When a dangling bond on a Ge atom back-bonded to two Ge and one Si, near the interface between SiO₂ and unstrained Si₀.₂₅Ge₀.₇₅(001) (0.5 Å into the Si0.25Ge0.75 from interface 2, total charge 0, reaction: Ge-H → H in one of that atom's back bonds) is calculated with r²SCAN + transition-state theory with a kT/h prefactor (remark: one path at one site in one model; the same calculation in HSE06 missed its lab check), the log10(k_f/s⁻¹) with zero-point energy correction at 125 °C is -3.8 and the log10(k_f/s⁻¹) with zero-point energy correction at 400 °C is 3.2.
When a regular Si-O bond near the HfO₂/Si(001) interface (0.4 Å into the Si from interface 1, the upper (001) face of Si against HfO2, total charge 0, reaction: Si-O + H2O → Si-OH + H-O) is calculated with HISS + transition-state theory with a kT/h prefactor (remark: one path at one site in one model; the bonds that change differ from those named; not checked against measurements), the log10(k_f/s⁻¹) with zero-point energy correction at 125 °C is -6.2, the log10(k_f/s⁻¹) with zero-point energy correction at 400 °C is 1.8, the log10 of the backward rate constant in s⁻¹, including ZPE correction, at 125 °C is 2.6 and the log10 of the backward rate constant in s⁻¹, including ZPE correction, at 400 °C is 7.1.
When a threefold-coordinated Ge atom with one dangling bond and three Ge neighbours, near the interface between Al₂O₃ and Ge(001) (0.6 Å into the Ge from interface 2, the lower (001) face of Ge against Al2O3, total charge +1, reaction: Ge-H → bare Ge + H in a nearby bond) is calculated with HSE06 + transition-state theory with a kT/h prefactor (remark: one path at one site in one model; a carrier stays in the bands, so the reacting atoms have another charge; not checked against measurements), the log10(k_f/s⁻¹) with zero-point energy correction at 125 °C is -11.9, the log10(k_f/s⁻¹) with zero-point energy correction at 400 °C is -1.5, the log10 of the backward rate constant in s⁻¹, including ZPE correction, at 125 °C is 4.3 and the log10 of the backward rate constant in s⁻¹, including ZPE correction, at 400 °C is 8.0.
We ran HISS + transition-state theory with a kT/h prefactor on a threefold-coordinated Ge atom with one dangling bond and three Ge neighbours, near the interface between GeO₂ and Ge(001) (1.5 Å into the Ge from interface 2, total charge 0, reaction: Ge-H → H in one of that atom's back bonds) (remark: one path at one site in one model; not checked against measurements) and found that its log10(k_f/s⁻¹) with zero-point energy correction at 125 °C is -8.1, its log10(k_f/s⁻¹) with zero-point energy correction at 400 °C is 0.7, its log10 of the backward rate constant in s⁻¹, including ZPE correction, at 125 °C is 8.7 and its log10 of the backward rate constant in s⁻¹, including ZPE correction, at 400 °C is 10.7.
When an ordinary near-interfacial Si-Si bond in atomistic model 3 of SiO₂ on a Si(001) substrate (1.6 Å into the Si from interface 1, total charge 0, reaction: Si-Si + H2S → Si-SH + H-Si) is calculated with HISS + transition-state theory with a kT/h prefactor (remark: one path at one site in one model; an end point may not be fully relaxed; more than one step, with one saddle converged; not checked against measurements), the log10(k_f/s⁻¹) with zero-point energy correction at 125 °C is -15.2 and the log10(k_f/s⁻¹) with zero-point energy correction at 400 °C is -3.5.
When a regular Si-O bond in the near-interface region of SiO₂ on the polar surfaces of the 4H polytype of SiC (model 4) (1.4 Å into the amorphous SiO2 from interface 1, the Si face, (0001), of 4H-SiC against SiO2, total charge 0, reaction: Si-O + H2 → Si-H + H-O) is calculated with r²SCAN + transition-state theory with a kT/h prefactor (remark: one path at one site in one model; not checked against measurements), the log10(k_f/s⁻¹) with zero-point energy correction at 125 °C is -17.6, the log10(k_f/s⁻¹) with zero-point energy correction at 400 °C is -4.9, the log10 of the backward rate constant in s⁻¹, including ZPE correction, at 125 °C is 3.2 and the log10 of the backward rate constant in s⁻¹, including ZPE correction, at 400 °C is 7.4.
When an As dangling bond (back-bonded to two Ga and one In) near the Al₂O₃/In₀.₅Ga₀.₅As(110) interface (1.1 Å into the In0.5Ga0.5As from interface 2, the lower (110) face of In0.5Ga0.5As against Al2O3, total charge 0, reaction: As-H → bare As + H in a nearby bond) is calculated with r²SCAN + transition-state theory with a kT/h prefactor (remark: one path at one site in one model; not checked against measurements), the log10(k_f/s⁻¹) with zero-point energy correction at 125 °C is 3.8 and the log10(k_f/s⁻¹) with zero-point energy correction at 400 °C is 7.8.
When O_2Ge≡Si• near the interface of SiO₂ on Ge(001) (1.1 Å into the amorphous SiO2 from interface 2, total charge 0, reaction: Si• + H2 → Si-H + H) is calculated with HSE06 + transition-state theory with a kT/h prefactor (remark: one path at one site in one model; the dangling bond's spin starts on another atom; the bonds that change differ from those named; the released atom ends up bonded, not free; this method missed its lab check), the log10(k_f/s⁻¹) with zero-point energy correction at 125 °C is -6.5, the log10(k_f/s⁻¹) with zero-point energy correction at 400 °C is 1.7, the log10 of the backward rate constant in s⁻¹, including ZPE correction, at 125 °C is -2.2 and the log10 of the backward rate constant in s⁻¹, including ZPE correction, at 400 °C is 4.2.
We ran RPBE + transition-state theory with a kT/h prefactor on an O vacancy near the SiO₂/polar-GaN interfaces (1.1 Å into the amorphous SiO2 from interface 2, the N face, (000-1), of GaN against SiO2, total charge 0, reaction: Si-Si + H2 → Si-H + H-Si) (remark: one path at one site in one model; not checked against measurements) and found that its log10(k_f/s⁻¹) with zero-point energy correction at 125 °C is -20.0, its log10(k_f/s⁻¹) with zero-point energy correction at 400 °C is -6.3, its log10 of the backward rate constant in s⁻¹, including ZPE correction, at 125 °C is -5.9 and its log10 of the backward rate constant in s⁻¹, including ZPE correction, at 400 °C is 2.0.
When a vacant oxygen site near the boundary between amorphous Al₂O₃ and the (-201) face of β-phase Ga₂O₃ (0.7 Å into the amorphous Al2O3 from interface 2, total charge +2, reaction: H in the O vacancy + H on a nearby anion → the vacancy + H2) is calculated with HSE06 + transition-state theory with a kT/h prefactor (remark: one path at one site in one model; the reactants have a lower arrangement; not checked against measurements), the log10(k_f/s⁻¹) with zero-point energy correction at 125 °C is 7.1 and the log10(k_f/s⁻¹) with zero-point energy correction at 400 °C is 9.7.
We ran HSE06 + transition-state theory with a kT/h prefactor on the •As(Ga2As) dangling bond near the Al₂O₃/GaAs(001) interface with As termination (1.6 Å into the GaAs from interface 2, the lower As-terminated (001) face of GaAs against Al2O3, total charge +1, reaction: As-H + H in a bond of the channel → bare As + H2) (remark: one path at one site in one model; a route with other bond changes is lower; the bonds that change differ from those named; an end point may not be fully relaxed; not checked against measurements) and found that its log10(k_f/s⁻¹) with zero-point energy correction at 125 °C is -13.0, its log10(k_f/s⁻¹) with zero-point energy correction at 400 °C is -2.2, its log10 of the backward rate constant in s⁻¹, including ZPE correction, at 125 °C is 3.0 and its log10 of the backward rate constant in s⁻¹, including ZPE correction, at 400 °C is 7.3.
When an O vacancy near the a-Al₂O₃/monolayer-WSe₂ interface (2.1 Å into the amorphous Al2O3 from interface 1, total charge +1, reaction: H in the O vacancy → the vacancy + H on a nearby anion) is calculated with r²SCAN+rVV10 + transition-state theory with a kT/h prefactor (remark: one path at one site in one model; may include a change elsewhere in the stack; an end point may not be fully relaxed; the path dips below its start; the reactants have a lower arrangement; not checked against measurements), the log10(k_f/s⁻¹) with zero-point energy correction at 125 °C is -16.9 and the log10(k_f/s⁻¹) with zero-point energy correction at 400 °C is -4.5.